bare W(110) versus amorphous Si3N4 with 4.3 NH2 and 4.3 NH per nm², initial uptake of Mo(CO)6 after the inhibitor butanal (100 Pa; a full layer wherever it stays), precursor at 10 Pa by transition-state theory on optB88-vdW//r²SCAN+rVV10 (no better than guessing on published processes) (remark: r2SCAN+rVV10 missed its lab check on sticking probabilities; first steps on ideal surfaces, not a film's selectivity; one patch of a glass that a learned potential made; the slab has a lower form; this approach missed its lab check on selectivity; uptake on W(110) is rough) → decadic logarithm of the uptake rate ratio r(W(110))/r(Si3N4) at 150 °C -6.5, decadic logarithm of the uptake rate ratio r(W(110))/r(Si3N4) at 250 °C -5.9